When the recoil ejection of O from the surface of bare α-Al2O3(0001) (kick along the outward normal to the O atom, which has 3 O-Al bonds to the surface and lies 0.14 Å below the highest atom, 1.37 nm² cell at 0 K, one trajectory after a recoil of 14.14 eV) is calculated with r²SCAN molecular dynamics, the O restoring force (t = 4.19 fs) is 3.92 eV/Å, the O restoring force (t = 8.7 fs) is 5.16 eV/Å, the O restoring force (t = 12.9 fs) is 5.08 eV/Å, the O restoring force (t = 18.65 fs) is 3.16 eV/Å, the O restoring force (t = 25.05 fs) is 2.11 eV/Å and the O restoring force (t = 32 fs) is 1.96 eV/Å.

We ran r²SCAN molecular dynamics on the recoil ejection of O from the surface of fluorinated monoclinic HfO2(001), with 7.6 bridging F per nm² (kick along the outward normal to the O atom, which has 2 O-Hf bonds to the surface and lies 0.21 Å below the highest atom, 1.06 nm² cell at 0 K, one trajectory after a recoil of 10.74 eV) and found that its O restoring force (t = 65.53 fs) is 0.21 eV/Å.